Calculated properties

1. V2OF5 [C2], -2.4% biaxial strain in the (001) plane: r²SCAN length of lattice vector a 8.500 Å, b lattice parameter 5.028 Å, c 5.323 Å, crystal density 3.703 g/cm3, avg. NN distance rNN 1.865 Å, shortest F–neighbor distance in the first coordination shell 1.925 Å
2. Ni3Te4 [R-3m]: r²SCAN length of lattice vector a 3.761 Å, c 35.34 Å, crystal density 7.899 g/cm3, avg. NN distance rNN 2.589 Å, shortest Te–neighbor distance in the first coordination shell 2.535 Å, maximum distance from Te to its first-shell neighbors 2.688 Å
3. FeNi6Ge [P4/mmm], +1.6% uniaxial strain along [001]: PBEsol length of lattice vector a 3.494 Å, c 7.111 Å, crystal density 9.194 g/cm3, avg. NN distance rNN 2.470 Å, shortest Ge–neighbor distance in the first coordination shell 2.471 Å, maximum distance from Ge to its first-shell neighbors 2.515 Å
4. Cu5SnSi [P4/mmm], -1% uniaxial strain along [110]: r²SCAN length of lattice vector a 3.969 Å, c 6.161 Å, crystal density 7.947 g/cm3, avg. NN distance rNN 2.453 Å, shortest Cu–neighbor distance in the first coordination shell 2.363 Å, maximum distance from Cu to its first-shell neighbors 3.080 Å